{"formula": "ordered Cd0.5Hg0.5Se", "sg": "Cm, No. 8", "case": "ε_biax = -1.5% in the (001) plane", "xc": "HSE06", "calculated smallest direct gap [eV]": 0.670}